Simulation summary

We ran DFT (r2SCAN) on CoNi5 (P4/mmm) (+0.8% uniaxial strain along [110]) and found that its density of states within about 0.2 eV of the Fermi level is 1.068 states/eV per atom, its spin polarisation near the Fermi level is -75.59 %, its largest spin moment on one atom is 1.983 μB, its energy relative to the unstrained cell is 0.364 meV/atom and its uniaxial stress, positive in tension is 1.337 GPa.
We ran DD-r2SCANH on MgZnSe2 (R3m) (at 1.5 GPa) and found that its calculated smallest direct gap is 3.372 eV.